{"formula": "MFM capacitor at V = 0 (film: Pca21 Hf0.5Zr0.5O2 (001), both electrodes: TiN (111) with N termination)", "case": "8 cation planes thick, ordered alloy, rock-salt TiN strained to fit the film, abrupt single-domain model, polarization counted from cubic fluorite, with 1/2 O removed for each outermost cation at its top interface, polarized away from the top interface, at the interface that the polarization points toward", "xc": "r2SCAN+rVV10", "remark": "not checked against measurements; the film reconstructed here", "areal density of contacts from the film's Zr to the electrode's N [per nm²]": 7.6, "shortest length of contacts from the film's Zr to the electrode's N [Å]": 2.28, "mean length of contacts from the film's Zr to the electrode's N [Å]": 2.56, "areal density of contacts from the film's Zr to the electrode's Ti [per nm²]": 11.4, "shortest length of contacts from the film's Zr to the electrode's Ti [Å]": 3.11, "mean length of contacts from the film's Zr to the electrode's Ti [Å]": 3.49}